crystal & system & theory & remark & initial-state Ga 1s core-level shift (CLS) from the mean Ga binding energy in the defect-free film [eV] & change in the atom's initial-state Ga 1s binding energy on introducing the defect [eV] \\
\hline
amorphous Ga-Zn oxide (Ga:Zn = 2:1) & Ga atom (bonded to 4 O; 3.49 Å from the defect) at an O vacancy (charge +2; the missing O was bonded to 2 Ga and 1 Zn; nearest metals Ga at 1.9 Å, Ga at 2.2 Å, Zn at 2.5 Å, Ga at 3.4 Å and Ga at 3.5 Å) & r²SCAN & not checked against measurements; a learned potential made the glass; without the cell's charged background, about 0.2 eV higher per unit of positive charge; with the core hole its sign may differ & -0.18 & 0.18 \\
amorphous InGaO_x (In/Ga = 1/5) & Ga atom (bonded to 4 O; to 5 O without the defect; 3.97 Å from the defect) at an O vacancy (charge +2; the missing O was bonded to 3 Ga; nearest metals Ga at 2.1 Å, Ga at 2.4 Å, Ga at 3.0 Å, Ga at 3.1 Å and Ga at 3.6 Å) & r²SCAN & not checked against measurements; a learned potential made the glass; includes a lasting rearrangement of the glass; without the cell's charged background, about 0.2 eV higher per unit of positive charge; with the core hole its sign may differ & 0.26 & 0.37 \\
amorphous In-Ga oxide (In:Ga = 1:1) & Ga atom (bonded to 4 O; 2.66 Å from the defect) at interstitial H (charge -1; as H on metal; nearest metals In at 1.8 Å, In at 2.1 Å, Ga at 2.7 Å, In at 3.2 Å and Ga at 3.4 Å) & r²SCAN & not checked against measurements; a learned potential made the glass; usually not the lowest form at this charge; includes a lasting rearrangement of the glass; without the cell's charged background, about 0.2 eV higher per unit of positive charge; with the core hole its sign may differ & -0.11 & -0.05 \\
amorphous In-Ga oxide (In:Ga = 1:2) & Ga atom (bonded to 3 O and 1 H; to 4 O without the defect; 1.69 Å from the defect) at an O vacancy holding two H (charge +2; as one H on metal and a hydroxyl; the missing O was bonded to 2 Ga; nearest metals Ga at 1.8 Å, Ga at 2.0 Å, Ga at 2.7 Å, In at 3.3 Å and In at 3.5 Å) & r²SCAN & not checked against measurements; a learned potential made the glass; without the cell's charged background, about 0.2 eV higher per unit of positive charge; with the core hole its sign may differ & 0.97 & 0.84 \\
Ga$_{2}$O$_{3}$ in the amorphous phase & Ga atom (bonded to 5 O; 3.87 Å from the defect) at an O vacancy (charge 0; the missing O was bonded to 3 Ga; nearest metals Ga at 1.4 Å, Ga at 1.5 Å, Ga at 2.8 Å, Ga at 3.2 Å and Ga at 3.3 Å) & r²SCAN & not checked against measurements; a learned potential made the glass; with the core hole its sign may differ & -0.41 & 0.01 \\
amorphous InGaZnO4 of low density (5.24 g/cm³) & Ga atom (bonded to 4 O; 3.60 Å from the defect) at an O vacancy with one H 2.5 Å away (charge -1; as H on metal; the missing O was bonded to 1 In and 2 Zn; the metals nearest to the vacant site are Zn at 1.2 Å, In at 1.9 Å, Zn at 2.8 Å, Ga at 3.1 Å and Ga at 3.4 Å) & r²SCAN & not checked against measurements; a learned potential made the glass; metals trap two of the electrons, and in HSE06 such forms are almost never as stable as charge +1; without the cell's charged background, about 0.2 eV higher per unit of positive charge; with the core hole its sign may differ & 0.50 & 0.08 \\
amorphous oxide with a metal composition of In:Ga:Zn = 1:3:2 & Ga atom (with a share of the trapped electrons; neighbours O at 1.85, 2.01 and 2.08 Å; nearest metal Zn at 2.57 Å; 1.59 Å from the defect) at an O vacancy with one H 2.1 Å away (charge -1; as H on metal; the missing O was bonded to 1 In, 1 Ga and 1 Zn; the metals nearest to the vacant site are Zn at 1.5 Å, Ga at 1.6 Å, In at 2.4 Å, Ga at 3.1 Å and Zn at 3.3 Å) & r²SCAN & not checked against measurements; a learned potential made the glass; the structure isn't a minimum in HSE06; metals trap two of the electrons, and in HSE06 such forms are almost never as stable as charge +1; without the cell's charged background, about 0.2 eV higher per unit of positive charge; with the core hole its sign may differ & 0.06 & -0.13 \\
amorphous oxide with a metal composition of In:Ga:Zn = 1:4:1 & Ga atom (bonded to 4 O; 3.96 Å from the defect) at an O vacancy (charge 0; the missing O was bonded to 2 Ga and 1 Zn; nearest metals Ga at 1.5 Å, Ga at 1.6 Å, Zn at 2.7 Å, Ga at 3.0 Å and Ga at 3.5 Å) & r²SCAN & not checked against measurements; a learned potential made the glass; with the core hole its sign may differ & 0.32 & 0.13 \\
amorphous oxide with a metal composition of In:Ga:Zn = 3:2:1 & Ga atom (neighbours O at 1.83, 1.85, 1.87 and 1.90 Å; nearest metal In at 3.11 Å; 2.25 Å from the defect) at interstitial H (charge +1; as a hydroxyl; nearest metals Ga at 2.2 Å, Ga at 2.4 Å, Zn at 2.5 Å, In at 3.0 Å and In at 3.0 Å) & r²SCAN & not checked against measurements; a learned potential made the glass; without the cell's charged background, about 0.2 eV higher per unit of positive charge; with the core hole its sign may differ & 0.61 & 0.40 \\
amorphous GaZnO_x (Ga/Zn = 1/1) & Ga atom (bonded to 4 O; 2.50 Å from the defect) at interstitial H (charge -1; as a hydroxyl; nearest metals Zn at 2.5 Å, Ga at 2.5 Å, Zn at 2.5 Å, Ga at 2.6 Å and Ga at 3.0 Å) & r²SCAN & not checked against measurements; a learned potential made the glass; metals trap two of the electrons; includes a lasting rearrangement of the glass; without the cell's charged background, about 0.2 eV higher per unit of positive charge; with the core hole its sign may differ & 0.02 & 0.34 \\
amorphous oxide with a metal composition of In:Ga:Zn = 5:1:6 & Ga atom (bonded to 5 O; 3.13 Å from the defect) at interstitial H (charge -1; as H on metal; nearest metals In at 1.8 Å, In at 1.9 Å, In at 2.8 Å, Ga at 3.1 Å and In at 3.5 Å) & r²SCAN & not checked against measurements; a learned potential made the glass; usually not the lowest form at this charge; includes a lasting rearrangement of the glass; without the cell's charged background, about 0.2 eV higher per unit of positive charge; with the core hole its sign may differ & -0.42 & -0.45 \\
amorphous InGaO_x (In/Ga = 3/1) & Ga atom (bonded to 4 O and 1 H; to 4 O without the defect; 2.09 Å from the defect) at interstitial H (charge -1; as H on metal; nearest metals In at 1.8 Å, Ga at 2.1 Å, In at 2.7 Å, In at 2.9 Å and In at 3.3 Å) & r²SCAN & not checked against measurements; a learned potential made the glass; usually not the lowest form at this charge; without the cell's charged background, about 0.2 eV higher per unit of positive charge; with the core hole its sign may differ & -0.03 & 0.10 \\